Ga4AsN3 (space group Cm, monoclinic) by GGA-PBEsol => V/N 14 Å³ per atom
Ta2O5 (tantala) (space group Cmmm, orthorhombic) by GGA-PBEsol (remark: doubtful) => CBM effective mass 0.39 m0
Ga2InScO6 (space group R3, rhombohedral) by SevenNet-l3i5+D3(BJ) (machine-learned potential) => Voigt–Reuss–Hill shear modulus 69.55 GPa, isotropic Young's modulus in the Voigt–Reuss–Hill (VRH) scheme 183.2 GPa, C11 303.1 GPa, C12 154.7 GPa, C13 101.2 GPa, C33 220.6 GPa
Ge2HfTiO6 (space group P4/mmm, tetragonal) by GGA-PBEsol => CBM effective mass 0.25 m0
CoNiBr4, sheet by DFT-LDA => work function Φ 5.7 eV
PtHfSe4 (space group P2/m, monoclinic), +0.5% uniaxial deformation along [001] by PBE+D3(BJ) (remark: doubtful: the gap is so narrow that the bands may be crossed or inverted) => calculated bandgap 0.1 eV
AuScAsCl (space group P3m1) by DFT-LDA (remark: doubtful: it relaxed to a cell whose proportions differ from the given one's by over 8%) => formation enthalpy -0.7 eV/atom
AlGaAsP3 (space group P3m1, trigonal) by GGA-PBEsol => C33 109.6 GPa, C44 43.63 GPa
SnHfSr2O6 (space group I4/m, tetragonal) by HSE06@PBE => calculated bandgap 5.6 eV
SnTiS4, two-dimensional structure by GGA-PBE => a 3.552 Å, b-axis length 6.306 Å, mean NN distance 2.485 Å, thickness excluding van der Waals radii 2.902 Å
AgPd3Zn4 (space group R-3m) by GGA-PBEsol => V/N 14 Å³ per atom
NiCo2RuSi8 (space group Cm, monoclinic), under +6.75% shear between [001] and [010] by r2SCAN meta-GGA => D(E) averaged from about 0.4 eV below to about 0.4 eV above E_F 0.324 states/eV per atom, shearing stress (τ) 4.735 GPa